* SnBi2Te (space group P4/nmm): DFT-HSE06 computed band gap E_g 0.0 eV
* AlCu2GaLa (space group I-4m2, tetragonal): DFT-r2SCAN computed band gap E_g 0.0 eV
* Au6Sn2Ge (space group C2/m): DFT-HSE06 computed band gap E_g 0.0 eV
* BiK3Pm2Se6 (space group C2/m, monoclinic): r2SCAN+rVV10 (remark: 4f levels left out) computed band gap E_g 2.7 eV
* Cs2HgK2Sb2 (space group R-3m, rhombohedral): r2SCAN+rVV10 computed band gap E_g 1.1 eV
* C12H9N3O2S (space group P-1): DFT-HSE06 computed band gap E_g 3.2 eV
* Fe5O4F8 (space group Cmmm): r2SCAN+U computed band gap E_g 1.1 eV
* F6KNaSn (space group P312, trigonal): DFT-r2SCAN computed band gap E_g 6.5 eV